Calculated properties

Q: What does r2SCAN give for a Zn atom (bonded to 4 O at 1.89 to 2.08 Å) in amorphous-phase InGaZnO₄ (defect-free, quenched sample 8) (remark: such values missed their lab check; a learned potential made the glass)?
A: The quadrupole coupling C_Q of ⁶⁷Zn is 21.3 MHz and the field-gradient asymmetry η is 0.76.